DFT results

dipolar dissociation (DD) channel e⁻ + NbF5(AsH3) → F⁻ + [NbF4(AsH3)]⁺ + e⁻ (gas phase); ωB97M-V//ωB97X-D3(BJ) (remark: not checked against measurements); thermodynamic threshold (T = 0 K) 9.35 eV
(Y + P)-doped rutile TiO2 (8-f.u. cell, Ti sites substituted with 1 Y and 1 P), most stable of the configurations tested, unstressed P1 structure, axes as in ideal rutile with a ≤ b; PBEsol (remark: the same calculation in PBEsol on the r2SCAN+rVV10 structure missed its lab check); high-frequency dielectric constant along a 5.47; optical dielectric constant along the b axis 5.72; optical-frequency dielectric constant for E ∥ c 6.40
SiH2Cl2 adsorbed on Si-terminated TiSi(210) (axes b < c < a); detailed balance with unit sticking on optB88-vdW//rev-vdW-DF2 (remark: the same calculation in rev-vdW-DF2 missed its lab check on binding energies); log₁₀ of the desorption rate coefficient in s⁻¹ at 200 °C 2.0; log₁₀ of the desorption rate coefficient in s⁻¹ at 300 °C 4.6; log₁₀ of the desorption rate coefficient in s⁻¹ at 400 °C 6.4
Ca:Hf0.5Zr0.5O2 in the antipolar Pbca phase, 3.12 cation% Ca, with compensating V_O on 1.56% of O sites, epitaxial constraint: polar phase (111), biaxial strain +2%, orientation of lowest energy for this phase, 1 SQS, Zr16Hf15CaO63; HSE06 on r2SCAN+rVV10 geometries (remark: not checked against measurements); highest occupied level relative to that of the polar Pca2_1 film, aligned at the anions -0.07 eV; CBM relative to the polar Pca21 film's CBM, anion-aligned 0.27 eV